{"compound": "NaTiVO5", "space_group": "C2/c", "method": "r2SCAN", "nearest neighbours (V–O) [Å]": 1.70, "nearest neighbours (Ti–O) [Å]": 1.87, "nearest neighbours (Na–O) [Å]": 2.30}
{"compound": "Y2Mg3Al2", "space_group": "Cmmm", "method": "r2SCAN", "nearest neighbours (Al–Al) [Å]": 2.64, "nearest neighbours (Mg–Al) [Å]": 3.03, "nearest neighbours (Y–Al) [Å]": 3.06, "nearest neighbours (Mg–Mg) [Å]": 3.23}
{"compound": "hexagonal Sn3PtRh2Y3", "space_group": "P-62m, No. 189", "method": "r2SCAN", "nearest neighbours (Pt–Sn) [Å]": 2.79, "nearest neighbours (Rh–Sn) [Å]": 2.79, "nearest neighbours (Y–Rh) [Å]": 3.01}
{"compound": "monoclinic AcCeNa2S4", "space_group": "P2/m, No. 10", "method": "r²SCAN+rVV10", "nearest neighbours (Ce–S) [Å]": 2.87, "nearest neighbours (Na–S) [Å]": 2.95, "nearest neighbours (Ac–S) [Å]": 2.96}
{"compound": "triclinic C18H20N4O8", "space_group": "P-1, No. 2", "method": "r²SCAN+rVV10", "nearest neighbours (H–N) [Å]": 1.02, "nearest neighbours (C–H) [Å]": 1.08, "nearest neighbours (O–N) [Å]": 1.23, "nearest neighbours (C–O) [Å]": 1.24, "nearest neighbours (C–C) [Å]": 1.38}
{"compound": "monoclinic C20H22N2O10S2Zn", "space_group": "C2/m, No. 12", "method": "r²SCAN+rVV10", "nearest neighbours (H–O) [Å]": 0.98, "nearest neighbours (H–C) [Å]": 1.08, "nearest neighbours (N–C) [Å]": 1.34, "nearest neighbours (C–C) [Å]": 1.37, "nearest neighbours (O–S) [Å]": 1.46, "nearest neighbours (N–Zn) [Å]": 2.09}
{"compound": "rhombohedral ZnCd2TeO6", "space_group": "R3, No. 146", "method": "r2SCAN", "nearest neighbours (Te–O) [Å]": 1.93, "nearest neighbours (Zn–O) [Å]": 2.06, "nearest neighbours (Cd–O) [Å]": 2.20}
{"compound": "hexagonal AlGa4Ca", "space_group": "P6/mmm, No. 191", "method": "r2SCAN", "nearest neighbours (Ga–Ga) [Å]": 2.59, "nearest neighbours (Ga–Al) [Å]": 2.94, "nearest neighbours (Ca–Ga) [Å]": 3.21}
{"compound": "Pt6Cu2In", "space_group": "P42/mnm", "method": "r2SCAN", "nearest neighbours (Pt–Cu) [Å]": 2.70, "nearest neighbours (Pt–In) [Å]": 2.75}
{"compound": "Mg3Cd(CO3)4", "space_group": "R32", "method": "r2SCAN", "nearest neighbours (C–O) [Å]": 1.28, "nearest neighbours (Mg–O) [Å]": 2.04, "nearest neighbours (Cd–O) [Å]": 2.37}
{"compound": "rhombohedral Cs2HF", "space_group": "R-3m, No. 166", "method": "r²SCAN+rVV10", "nearest neighbours (Cs–F) [Å]": 2.99, "nearest neighbours (Cs–H) [Å]": 3.11}
{"compound": "tetragonal KRb2SbS4", "space_group": "I-42m, No. 121", "method": "r²SCAN+rVV10", "nearest neighbours (Sb–S) [Å]": 2.36, "nearest neighbours (K–S) [Å]": 3.12, "nearest neighbours (Rb–S) [Å]": 3.26}
{"compound": "monoclinic GaCu2Ca8", "space_group": "Cm, No. 8", "method": "r2SCAN", "nearest neighbours (Ca–Cu) [Å]": 3.04, "nearest neighbours (Ca–Ga) [Å]": 3.18}
{"compound": "monoclinic UAu2Cs2Te4", "space_group": "C2/m, No. 12", "method": "r²SCAN+rVV10", "nearest neighbours (Au–Te) [Å]": 2.68, "nearest neighbours (U–Te) [Å]": 3.12, "nearest neighbours (Cs–Te) [Å]": 3.86}
{"compound": "tetragonal RbTlS2H2", "space_group": "I4/m, No. 87", "method": "r2SCAN", "nearest neighbours (H–S) [Å]": 1.35, "nearest neighbours (Tl–S) [Å]": 3.18, "nearest neighbours (Rb–S) [Å]": 3.39}
{"compound": "BaGeF6", "space_group": "R-3m", "method": "r2SCAN", "nearest neighbours (Ge–F) [Å]": 1.79, "nearest neighbours (Ba–F) [Å]": 2.94}